compound	space group	case	method	remark	result
zinc-blende GaAs	F-43m, cubic	hydrogen–silicon complex (H(i)–Si(Ga)), most stable geometry for each charge state	HSE06 hybrid DFT	the pair may not be bound	Ω_rel for q = +2 with E_F at the valence-band maximum 11.9 Å³; relaxation volume of the defect with charge +2, electron chemical potential at the CBM 49.7 Å³; min. slope of formation energy vs. (001) biaxial tensile strain across orientational variants of the defect, q = +2, E_F = VBM -77 meV/%; maximum dE_f/dε over defect orientations for biaxial tensile strain in the (001) plane, q = +2, E_F at the VBM -54 meV/%; dE_f/dε for uniaxial stress ∥ [110] (ε > 0 in tension, q = +2, E_F = E_VBM, min. over orientations) -57 meV/%; formation energy change per unit tensile strain under [110] uniaxial stress, highest value over orientations, q = +2, E_F at the valence band maximum -16 meV/%
zinc-blende GaSb	F-43m, cubic	tungsten atom occupying a gallium lattice site (W(Ga)), charge state +1, 2 unpaired electrons, free-carrier scattering neglected, defect concentration 1 × 10²⁰ cm⁻³, T = 300 K, RTA	PBEsol (partly with r2SCAN force constants) + T-matrix and Boltzmann transport	the same calculation in r2SCAN missed its lab check on dopants that give free carriers; the defect's scattering is probably a little low; leaves out scattering by the defect's spin or reorientation; the host's gap nearly or wholly closes in this functional	frequency below which phonons carry 50% of the heat 0.93 THz; phonon mean-free-path threshold below which 50% of heat conduction occurs 320 nm
hydroxylated monoclinic HfO2(-111), with 2.3 terminal OH and 2.3 bridging OH per nm²	-	band of the Hf-O stretch of O bonded to two Hf and Ru (mixed with the skeletal bend at Hf bonded to six O; one mode per cell) at the reacting site after the step O-H* + Ru(EtCp)(dmpd) → O-Ru(EtCp)* + Hdmpd (dmpd = 2,4-dimethylpentadienyl), 1.3 nm² cell	rev-vdW-DF2	not checked against measurements; the product may have lower forms; less sure, as it couples to atoms that were held	IR intensity per cell from the dynamic dipole normal to the surface 51 km/mol
OH-covered SiO2 (101) surface (α-cristobalite model) with 4.9 (Si-O)3Si-OH groups per nm²	-	etch step (*NH)3SiF + HF(g) + HF(g) → (*NH)2SiF2 + *NH2 + HF(g) (HF breaking the Si-N back bond, with a second HF as the proton's relay; NH in place of three of the site's O neighbours), 1.63 nm² supercell	ωB97M-V//r2SCAN+rVV10 with a CCSD(T) cluster correction	not checked against measurements; a better way to the gas may need less	energy of the desorbed gaseous product relative to its adsorbed state 0.45 eV
amorphous In-Ga-Zn oxide (In:Ga:Zn = 1:1:4)	-	metal with a share of the trapped electrons at interstitial H (charge -1; with two electrons trapped on metals)	LAK on r2SCAN geometries	such values missed their lab check, which had only other elements; a learned potential made the glass; some sites may ionize in a larger cell; some sites aren't minima in HSE06; some sites include a lasting rearrangement of the glass; most sites are probably less stable than at charge +1	mean absolute ¹¹⁵In NQCC (C_Q) for 26 sites occupied by In 306 MHz; magnitude of the ¹¹⁵In NQCC C_Q, lowest of 26 In-occupied sites 172 MHz; highest absolute value of C_Q(¹¹⁵In) across 26 sites occupied by indium 498 MHz; standard deviation (1σ) of the magnitude of the ¹¹⁵In quadrupolar coupling constant C_Q over 26 In sites 94 MHz; average magnitude of C_Q = e²qQ/h for ¹¹⁵In over the 12 sites with In–O coordination number 3 314 MHz; average magnitude of C_Q = e²qQ/h for ¹¹⁵In over the 10 sites with In–O coordination number 4 285 MHz
corundum (Al2O3)	-	fluorine–carbon complex (F(O)–C(O)), charge +1, spin 1, about C1 symmetry, nucleus: Al with 4 O at 1.80 to 1.91 Å, 1 F at 1.97 Å and 1 C at 2.09 Å, 2.09 Å from the atom with the most spin	r2SCAN on HSE06 geometries	the ground state is unsure	²⁷Al quadrupolar coupling constant 9.68 MHz; Voronoi spin population of the atom 0.071 electrons
amorphous mixed oxide of indium, gallium and zinc in the atomic proportions 2:2:1	-	O atom (neighbours Ga at 1.96 Å (which has 4 O), Zn at 2.01 Å (4 O), Zn at 2.09 Å (4 O), In at 2.14 Å (5 O)), defect-free, melt-quenched sample 5, broadened by 1 eV, energy scale aligned to the experimental peak of ZnO	r2SCAN with half a core hole	such values missed their lab check; a learned potential made the glass	O K-edge XANES onset energy at σ = 0.25 Mb 532.47 eV; O K-edge XAS centroid (528–548 eV) 538.45 eV; energy position of peak 1 of 3 in the O K-edge X-ray absorption near-edge structure 535.0 eV; position of the 2nd of 3 oxygen K-edge absorption peaks 537.6 eV; energy position of peak 3 of 3 in the O K-edge absorption spectrum 543.6 eV
(110) face of bare tantalum	-	ordered monolayer of the alcohol C8H18O (R-OH → RO* + ½ H2, R = octyl)	rev-vdW-DF2	not checked against measurements; a small difference, which magnifies errors	reaction energy per additional molecule as coverage goes from 3.72 to 4.35 nm⁻² (negative if favourable) -2.7 eV; reaction energy per additional molecule as coverage goes from 4.35 to 5.21 nm⁻² (negative if favourable) -2.0 eV
amorphous mixed oxide of indium, gallium and zinc in the atomic proportions 2:1:3	-	O atom (neighbours Zn at 2.02 Å (which has 4 O), Zn at 2.04 Å (4 O), In at 2.12 Å (5 O), Zn at 2.21 Å (5 O); 2.69 Å from the defect) at an O vacancy (charge +2; the missing O was bonded to 2 In and 1 Zn; nearest metals Zn at 2.1 Å, In at 2.2 Å, In at 2.3 Å, In at 3.3 Å and Zn at 3.5 Å), 1 eV smearing, energy calibration from the experimental ZnO peak position	r2SCAN with a full core hole	not checked against measurements; a learned potential made the glass	O K-edge XANES peak height (absolute cross section, peak 1 of 2) 1.08 Mb; σ_abs at O K-edge peak 2 of 2 0.60 Mb
gallium zinc oxide (amorphous, 1 Ga per 1 Zn)	-	Zn atom (neighbours O at 1.94, 2.02, 2.18 and 2.22 Å; nearest metal Zn at 2.78 Å; 3.61 Å from the defect) at an O vacancy holding one H (charge 0; as H on metal; the missing O was bonded to 1 Ga and 3 Zn; nearest metals Zn at 1.7 Å, Zn at 2.0 Å, Ga at 2.2 Å, Zn at 2.7 Å and Zn at 3.0 Å)	LAK on r2SCAN geometries	a learned potential made the glass; it may ionize in a larger cell; this form is never the stable one in HSE06	s-projected atomic spin population (PAW sphere) 0.067 electrons; α minus β p-electron population in the atom's PAW sphere 0.042 electrons; local d spin magnetization in the PAW sphere 0.008 electrons
Fe	Im-3m, cubic	(112)[11-1] shear loading, all other σ_ij = 0	RPBE	functionals differ widely for this metal	true shear stress at a shear strain of 21% 11.1 GPa
otherwise clean Si(001)-(2×1) surface whose top layer is Ge	-	reaction BCl* → B* + Cl* (decomposition of an adsorbed fragment; the group's Cl moves to a surface Ge atom that is two bonds from its site) bridging the two atoms of one dimer (Ge and Ge), cell area 2.36 nm²	r2SCAN+rVV10	this method missed its lab check on barriers; a state with two lone dangling bonds may have a lower, spin-polarized form; the reference surface isn't in its lowest form	activation energy 1.42 eV; reverse barrier height 0.49 eV
AlMe2(OiPr) adsorbed on 4H-SiC(0001), with one H on each top Si atom	-	coverage 1.02 per nm², intact	ωB97M-V//r2SCAN+rVV10	not checked against measurements; counts from the monomer, though the vapour can be largely dimers	adsorbate binding energy E_b (more negative = stronger binding) -0.60 eV
first intermediate (INT1) of the SiF3-OSi(OH)3 + OH⁻ reaction in water (Si–O bond cleavage, cluster model of SiO2)	-	6 further explicit waters, etchant at 1 mol/L, associative path; at this point: adduct	ωB97M-V/SMD//B3LYP-D4	-	Si(central)–O(leaving) Wiberg index 0.73; q_IAO(central Si) 2.03 e; IAO atomic charge on the departing O atom -1.03 e
As1 In1	F-43m, cubic	under uniaxial compression along [110], all other stress components relaxed	r2SCAN meta-GGA	-	lateral strain in the [001] direction at 12% axial compression 5.9 %
amorphous In-Ga-Zn oxide (In:Ga:Zn = 3:2:1)	-	O atom (bonded to 2 In, 1 Ga and 1 Zn; 3.41 Å from the defect) at an O vacancy with one H 2.4 Å away (charge -1; as H on metal; the missing O was bonded to 1 In, 1 Ga and 2 Zn; the metals nearest to the vacant site are In at 1.7 Å, In at 1.9 Å, Ga at 2.5 Å, In at 2.5 Å and In at 3.4 Å)	LAK on r2SCAN geometries	such values missed their lab check; a learned potential made the glass; it may ionize in a larger cell; metals trap two of the electrons, and in HSE06 such forms are almost never as stable as charge +1	C_Q(¹⁷O) 1.45 MHz
Mo	Im-3m, cubic	ordered alloy formed by replacing 1 out of every 16 Mo atoms with La, charge-neutral Mo15La cell with Pm-3m symmetry	r2SCAN meta-GGA	good to about 1 Å³	volume change per La atom relative to the pure host 8.3 Å³
interstitial H in amorphous In-Hf oxide (In:Hf = 5:1)	-	155-atom sample no. 5, Fermi level at the conduction band minimum, against ½H2	HSE06 (relaxed in HSE06)	a learned potential made the glass; the activation energy is too high, to judge by measurements on In-Ga-Zn oxides	E_form,min + E_mig (long-range), charge +1 0.22 eV
Ir(hfac)(CO)2* → Ir(hfac)(CO)* + CO* step on an iridium(211) surface precovered with 7.7 oxygen atoms per nm²	-	1.82 nm² cell, hfac: hexafluoroacetylacetonate	harmonic transition-state theory on RPBE//rev-vdW-DF2	the barrier may be far too high, as the path may not begin at the reactant's lowest pose; may be too fast, as any rise to the separated fragments isn't counted; the reactant is unbound in this method, so this means little	log10 of the rate constant of the forward reaction in s⁻¹ at 200 °C 1.6; log10 of the rate constant of the forward reaction in s⁻¹ at 300 °C 3.7; log10 of the rate constant of the forward reaction in s⁻¹ at 400 °C 5.1
RuAl(110) (clean surface)	-	N atom (in C8H24N4Ta; bonded to 2 C and Ta; N-C 1.45 to 1.46 Å, N-Ta 2.01 Å) of reacted Ta(NMe2)5 (split into C8H24N4Ta (on Al and Ru), C2H5N (on Al and Ru) and H (on Ru)), adsorption density 1.00 nm⁻²	r2SCAN ΔSCF on r2SCAN+rVV10 geometries	not checked against measurements; other products may be lower	core-level N 1s binding-energy shift (relative to N bonded to 2 C and Ta in gaseous Ta(NMe2)5, a mean over 5 such atoms, after adding the adsorbate-free surface's work function) 0.25 eV; initial-state part of the N 1s shift (relative to N bonded to 2 C and Ta in gaseous Ta(NMe2)5, a mean over 5 such atoms, after adding the adsorbate-free surface's work function) 2.11 eV; final-state (screening) part of the N 1s shift (relative to N bonded to 2 C and Ta in gaseous Ta(NMe2)5, a mean over 5 such atoms, after adding the adsorbate-free surface's work function) -1.86 eV
perovskite-phase CaTiO3 with Sr occupying 6 of the Ca sites and Zr occupying 6 of the Ti sites in 8 formula units	-	single stress-free SQS cell, P1, axes a_pc ≤ b_pc ≤ c_pc	DFT-LDA	not checked against measurements; the perovskite cell's tilts and polarity may come from its cation order	maximum deviation from 90° of the angles between lattice vectors 0.2 degrees
reaction Mo(HN(CH3)2)(N(CH3)2)2(NH2)* → Mo(N(CH3)2)2(NH2)* + HN(CH3)2* on Mo/N-terminated β-Mo2N(001)	-	-	harmonic transition-state theory on optB88-vdW//rev-vdW-DF2	the same calculation in rev-vdW-DF2 missed its lab check on barriers; the program warned about an electronic state; only an estimate, as no saddle converged	log10 of the rate constant of the forward reaction in s⁻¹ at 200 °C 5.2; log10 of the rate constant of the forward reaction in s⁻¹ at 300 °C 6.7; log10 of the rate constant of the forward reaction in s⁻¹ at 400 °C 7.8; log10 of the reverse rate constant in s⁻¹ at 300 °C, per site at unit coverages 0.7
amorphous In-Zn oxide (In:Zn = 1:3)	-	O atom (bonded to 4 Zn; 3.71 Å from the defect) at interstitial H (charge -1; as H on metal; nearest metals Zn at 1.6 Å, Zn at 2.4 Å, Zn at 2.4 Å, Zn at 2.7 Å and Zn at 3.2 Å)	r2SCAN meta-GGA	not checked against measurements; a learned potential made the glass; usually not the lowest form at this charge; includes a lasting rearrangement of the glass; without the cell's charged background, about 0.2 eV higher per unit of positive charge; with the core hole its sign may differ	initial-state O 1s core-level shift (CLS) from the mean O binding energy in the defect-free film 0.18 eV; initial-state O 1s core-level shift (CLS) from the same atom's binding energy in the pristine structure -0.02 eV
Sb on Ta's site in amorphous Ta50C25N25	-	mean over sites	PBEsol on r2SCAN geometries	not checked against measurements; a learned potential made the glass; some hops differ from the host atom's; only 1 site gave a value; sites were chosen for an easy hop of the host's atom	energy gained on bringing a Ta vacancy from far away to a neighbouring site 0.39 eV; ΔQ relative to Ta self-diffusion (ΔE_m − E_b, vacancy mechanism, E_b > 0 for attraction) -1.00 eV